{"formula": "Ta4Ru3Pd2", "sg": "I4/mmm, no. 139", "xc": "r2SCAN", "energy of formation [eV/atom]": -0.33}